Compound; Symmetry; Case; Theory; Result
IrNiW2; Pmm2, orthorhombic; -; HSE06 hybrid DFT; "DOS within ~0.2 eV of EF 0.466 states/eV per atom; Fermi velocity averaged over the Fermi surface 5.674 10⁵ m/s"
ZrSi2-type HfSi2; -; +1.5% biaxial strain in the (010) plane, other dimensions held; PET-OMat-S (machine-learned potential); "energy relative to the unstrained structure 7.464 meV per atom; average in-plane normal stress (+ tensile, − compressive) 4.682 GPa"